tetragonal TiFe$_3$Al$_2$ [P4/mmm] was studied in r²SCAN, where its log moment slope with log volume equals 2.20 and its hydrostatic bulk modulus equals 160 GPa.

triclinic V$_6$ZnGa$_2$ [P-1] was studied in r²SCAN, where its log moment slope with log volume equals 4.74 and its hydrostatic bulk modulus equals 117 GPa.